Simulation summary

With PBEsol+DMFT at 600 K with a fixed double counting, we obtain for Ti8C3N (#186) a minimum of the magnetic-ion character at the VBM and at the CBM (DMFT, 0 if gapless or if the gap is set by a wide band) of 0.00 %.